Computed values

| crystal | space group | system | method | remark | result |
|---|---|---|---|---|---|
| low-cristobalite SiO2(101) (single-silanol coverage: 4.9 nm⁻²) | - | band of the Si-O stretch of O bonded to Hf and Si (mixed with the Hf-O stretch of O bonded to Hf and Si; one mode per cell) at the reacting site after the step O-HfCl3* + MeOH → O-HfCl2(OMe)* + HCl (earlier: HfCl4 binds at O-H and loses Cl as HCl), cell covering 1.6 square nanometres | rev-vdW-DF2 | such values missed their lab check in r2SCAN+rVV10; the product may have lower forms | harmonic normal-mode frequency 1004 cm-1 |
| otherwise H-saturated Si(110) surface | - | band of the symmetric stretch of H bonded to B and Ge (one mode per cell) at the reacting site after the step B2H6(g) → BH3* + BH3(g) (at two bonded surface atoms (bare Ge and bare Ge)), cell covering 1.3 square nanometres | PBEsol | the product may have lower forms | harmonic normal-mode frequency 1695 cm-1 |
| clean Mo(110) surface | - | band of the up-and-down vibration of H bonded to three Mo (mixed with the in-plane vibration of H bonded to three Mo; one mode per cell) at the reacting site after the step OMe* → H2C=O* + H* (earlier: OMe is adsorbed alone), cell covering 1.1 square nanometres | PBEsol | such values missed their lab check in r2SCAN+rVV10; the product may have lower forms | harmonic normal-mode frequency 1132 cm-1 |
| amorphous InGaZnO4 with a surface OH density of 6.9 nm⁻² | - | loss peak (mostly the symmetric C-H stretch of CH3 bonded to Sn) in the infrared difference spectrum (after less before, reacting groups only, field normal to the surface, 20 cm-1 line width) of the step O-SnMe3* + H2O → O-SnMe2(OH)* + CH4 (earlier: SnMe4 binds at O-H and loses Me as CH4), cell covering 1.2 square nanometres | r2SCAN+rVV10 | such values missed their lab check in r2SCAN+rVV10; one small patch, and a learned potential made the glass; the product may have lower forms | harmonic normal-mode frequency 3019 cm-1 |
| ferroelectric orthorhombic HfO2 | - | hydrogen at an interstitial site paired with a titanium atom occupying a hafnium lattice site, charge -3, C1 symmetry, local vibrational mode: the highest of 3 | RPBE at r2SCAN's lattice | - | mode frequency (harmonic) 1554 cm-1 |
| β-Si3N4(0001) with 6.0 NH2 and 6.0 NH per nm² | - | band of the skeletal bend at CH bonded to two C and Ru (mixed with the antisymmetric Ru-C stretch of CH bonded to two C and Ru; one mode per cell) at the reacting site after the step N-H* + Ru(EtCp)(dmpd) → N-Ru(EtCp)* + Hdmpd (dmpd = 2,4-dimethylpentadienyl), 1.5 nm² cell | rev-vdW-DF2 | such values missed their lab check in r2SCAN+rVV10; the product may have lower forms | harmonic normal-mode frequency 556 cm-1 |
| hexagonal La2O3 | P-3m1 | Al on La's site next to Al on La's site, charge 0, Ci but nearly C2h symmetry, local vibrational mode: the 2nd highest of 7 | RPBE at r2SCAN's lattice | its lab check passed, but had no case like this | mode frequency (harmonic) 705 cm-1 |
| bromellite (BeO) | - | boron atom occupying a beryllium lattice site paired with a boron atom occupying a beryllium lattice site, charge -2, C1 symmetry, local vibrational mode: the highest of 2, shared by the defect's B and B | HSE06 at r2SCAN's lattice | its lab check passed, but had no case like this | mode frequency (harmonic) 1437 cm-1 |
| wurtzite GaN | #186 | beryllium at an interstitial site paired with an iron atom occupying a gallium lattice site, charge 0, Cs symmetry, further mode above the host's phonon bands: the highest of 2, largest on an N with 1 Fe and 3 Ga as neighbours | r2SCAN | - | mode frequency (harmonic) 869 cm-1 |
| wurtzite AlN | P63mc | Ga on Al's site next to interstitial N, charge -3, C1 but nearly Cs symmetry, local vibrational mode: the only one found about its light atoms, mainly a stretch of Al-N | PBEsol at r2SCAN's lattice | - | mode frequency (harmonic) 936 cm-1 |
| bare InP(110) | - | band of the Hf-Cl stretch of Cl bonded to Hf (one mode per cell) at the reacting site after the step HfCl4 → HfCl3* + Cl*, 1.5 nm² cell | r2SCAN+rVV10 | noisy force constants; the product may have lower forms | harmonic normal-mode frequency 409 cm-1 |
| clean Ir(111) surface | - | band of the skeletal bend at C bonded to three C and Ru (the higher in wavenumber of 2 such; 2 modes per cell) at the reacting site after the step Ru(EtCp)2 → C14H17Ru* + H* (Ru(EtCp)2 dissociates at a C-H bond of an ethyl's CH3), cell covering 1.0 square nanometres | rev-vdW-DF2 | such values missed their lab check in r2SCAN+rVV10; the product may have lower forms | mean harmonic wavenumber weighted by IR intensity 656 cm-1 |